First-principles data

[r2SCAN+rVV10//rev-vdW-DF2] CH3CH2CH2CH* → CH3CH2CH2C* + H* on Pt(111) (remark: the same calculation in rev-vdW-DF2 missed its lab check): barrier height from the adsorbed reactant to the transition state = 0.10 eV
[PBEsol] rock salt AlN with In on 4.17% of the cation sites and Y on 4.17% of the cation sites, stress-free, one quasi-random Al44In2Y2N48 cell (remark: not checked against measurements): lattice parameter a = 4.124 Å
[r2SCAN+rVV10] Ge(111), with one H on each top Ge atom, etch step (*Ge)SiH3 + HF(g) → *GeH + SiH3F(g) (HF breaking the last Si-Ge back bond), 1.25 nm² cell (remark: not checked against measurements): energy change on adsorption of the intact reactant (negative if bound) = -0.18 eV, ΣE(isolated products) − ΣE(isolated reactants) = -0.84 eV, E(adsorbed products) − E(separated reactants) = -0.94 eV, energy required to desorb the volatile reaction product = 0.10 eV
[r2SCAN on HSE06 geometries] baddeleyite-type HfO2, H interstitial paired with a Zr atom occupying a Hf lattice site, charge 0, spin 1/2, about C1 symmetry, nucleus: Hf with 7 O at 2.05 to 2.25 Å, 3.34 Å from the atom with the most spin (remark: this charge is never the stable one): spin density integrated over the atom's Voronoi cell = 0.031 electrons